Within r2SCAN + SOC, electrons in BaSrInNbO6 (F-43m) is found to have a Seebeck coefficient α for a doping density of 1e+18/cm³ at 600 K of -827 μV K⁻¹, a Seebeck coefficient α for a doping density of 1e+19/cm³ at 600 K of -628 μV K⁻¹, a Seebeck coefficient α for a doping density of 1e+20/cm³ at 600 K of -430 μV K⁻¹ and a Seebeck coefficient α for a doping density of 1e+21/cm³ at 600 K of -233 μV K⁻¹.

Within r2SCAN + SOC, Ba3Ge2N2 (P2_1/m, No. 11) (remark: The undoped crystal's own electrons and holes change the coefficient by 10 μV/K or more up to 10²¹ per cm³ at 300 K, up to 10²¹ at 600 K and up to 10²¹ at 900 K, and the second set's often at heavier doping and lower temperature too. Those values, of which some even have their sign reversed, hang on the overlap, and on giving electrons and holes the same relaxation time. r2SCAN can close a real gap. HSE06 gives these bands no gap) is found to have an undoped Seebeck coefficient along the best-conducting direction at 300 K of -7 μV K⁻¹, an undoped Seebeck coefficient along the best-conducting direction at 600 K of -14 μV K⁻¹, an undoped Seebeck coefficient along the best-conducting direction at 900 K of -22 μV K⁻¹, a 300 K undoped thermopower along the axis of second-highest σ of -1 μV K⁻¹, a 600 K undoped thermopower along the axis of second-highest σ of -5 μV K⁻¹ and a 900 K undoped thermopower along the axis of second-highest σ of -11 μV K⁻¹.

Within r2SCAN meta-GGA, tetragonal Ba2MgSi2O7 (at 600 K) is found to have a frequency at 50% cumulative lattice thermal conductivity for 100 nm grains of 58 cm-1 and a frequency at 90% cumulative lattice thermal conductivity for 100 nm grains of 478 cm-1.

Within r2SCAN meta-GGA, Sr2Pd4Ga3Al (P-4m2, No. 115) is found to have an electron–phonon coupling constant λ of 0.58, a percentage of the electron-phonon coupling constant λ from the three lowest branches of 48 %, a superconducting T_c of 1.0 K, an anisotropic superconducting transition temperature of 1.1 K, a McMillan superconducting critical temperature of 1.3 K and an Allen-Dynes superconducting critical temperature of 1.3 K.

Within r2SCAN meta-GGA, geikielite (MgTiO3) is found to have a thermal pressure coefficient along the a axis at 300 K of 4.2 MPa/K, a b-axis thermal pressure coefficient at 300 K of 4.2 MPa/K and a temperature derivative of thermal pressure in the c direction at 300 K of 4.1 MPa/K.

Within r2SCAN meta-GGA, Mn2IrS4 (P4122) is found to have an average on-site harmonic force constant for manganese of 120 N/m, an average on-site harmonic force constant for iridium of 301 N/m and an average on-site harmonic force constant for sulfur of 157 N/m.

Within r2SCAN meta-GGA, orthorhombic FeSi2 is found to have a thermal expansion contribution to the band gap temperature coefficient at 300 K of -0.07 meV/K, a lattice expansion contribution to the zero-point renormalization of the band gap of -21 meV and a thermal expansion contribution to the band gap renormalization at 300 K (including zero-point expansion) of -33 meV.

Tl3V5O14 (P31m, No. 157) was studied in r2SCAN meta-GGA, where its ε_inf equals 4.96, its ionic dielectric constant equals 18.4, its refraction index equals 2.23, its Δn equals 0.341, its below-gap reflectance equals 0.145 and its electronic polarizability equals 46.0 Å³ per formula unit.